Calculated properties

Task: estimate the SCAN result for Be1 Cd3 S3 Te1 (space group Amm2).
Answer: computed minimum direct energy gap 1.476 eV

Task: estimate the HSE12s result for Mn2B3 (space group Cmcm) (no spin) (remark: doubtful: it includes the strain energy of another functional's geometry).
Answer: ΔE vs. FM start 1963 meV per Mn atom

Task: estimate the MACE-MPA-0+D3(BJ) (machine-learned potential) result for BiBr2I (space group C2/m) (remark: without LO-TO splitting).
Answer: maximum zone-center phonon frequency (no LO-TO splitting) 164 cm-1

Task: estimate the HLE17 result for C2H6Zn (space group P2_1/c) (at 2 gigapascals).
Answer: computed minimum direct energy gap 5.391 eV

Task: estimate the HSE06 hybrid DFT result for C6 Ge3 Pb1 (space group R3m).
Answer: average DOS within approximately ±0.2 eV of the Fermi level 0.098 states/eV per atom

Task: estimate the PBEsol+SOC result for RuSn2 (space group I4/mcm).
Answer: average DOS within approximately ±0.2 eV of the Fermi level 0.676 states/eV per atom

Task: estimate the MACE-MPA-0 (machine-learned potential) result for Ba1 Mn2 N1 P1 (space group Cmcm) (at 2.5 gigapascals) (remark: not the ground state).
Answer: mean atomic volume 15 Å^3/atom

Task: estimate the SG4 result for Pt3O4 (space group Pm-3n).
Answer: computed electronic band gap 0.0 eV

Q: What does vdW-DF-cx give for Co1 Ni8 Pt2 (space group C2/m) (+1% biaxial strain parallel to (010))?
A: The total magnetic moment per atom is 0.7 μ_B/atom.

Q: What does GW (G0W0 from r²SCAN) give for K1 Nb1 O3 (space group P4mm) ([110], [001] shear strain component = +5.4%)?
A: The computed electronic band gap is 3.5 eV.

Task: estimate the DFT (PBEsol) result for Mo2 N1 O5 Pb2 (space group P4/mmm).
Answer: average DOS within approximately ±0.2 eV of the Fermi level 0.264 states/eV per atom, Hill shear modulus 71.69 GPa, Hill-averaged Young's modulus 193.0 GPa, second-order elastic constant C11 360.2 GPa, second-order elastic constant C12 151.4 GPa and second-order elastic constant C13 128.4 GPa

Task: estimate the DFT (PBEsol) result for MgGeAs2 (space group I-42d).
Answer: computed minimum direct energy gap 0.676 eV

Q: What does PET-OMAD-S (machine-learned potential) give for C4 Hf2 Sc1 Ta1 (space group P2/m) (remark: without LO-TO splitting)?
A: The maximum zone-center phonon frequency (no LO-TO splitting) is 691 cm-1.

Q: What does HSE06 hybrid DFT give for Ag7 Al1 (space group Fmmm) ([010], [100] shear strain component = +3%)?
A: The average DOS within approximately ±0.2 eV of the Fermi level is 0.217 states/eV per atom, the energy difference ΔE with respect to the unstrained lattice is 2.248 meV/atom and the shear stress σ_s is 1.344 GPa.

Q: What does HSE06 hybrid DFT give for Hf2 O8 Pb2 Zr1 (space group C2/m) (at 5 gigapascals)?
A: The strong optical absorption onset E_onset at 10 μm⁻¹ is 5.052 eV, the optical reflectivity at a wavelength of 589 nm is 13.12 %, the 589 nm refractive index is 2.136, the optical constant k at λ = 589 nm is 0.000, the 193 nm refractive index is 2.778 and the optical constant k at λ = 193 nm is 0.864.

Q: What does vdW-DF-C09 give for Ge2Te5 (space group C2/m) (+1.8% shear strain between [100] and [010])?
A: The computed electronic band gap is 0.0 eV.